* Ti8PdSn2 in #12: r2SCAN mean Bader basin volume (Ti) 14.5 Å³, mean Bader basin volume (Pd) 23.5 Å³, mean Bader basin volume (Sn) 27.5 Å³